{"formula": "Ag", "sg": "No. 225", "case": "Ag-site Zr impurity at the edge dislocation (b = 1/2⟨110⟩), slip vector 1/2⟨110⟩ on (111), line sense along ⟨112⟩, one defect per 9.9 Å of dislocation length", "xc": "DFT-PBEsol", "shortest interatomic distance to Zr in the bulk crystal [Å]": 2.89, "Löwdin atomic charge on Zr (bulk) [e]": -0.21}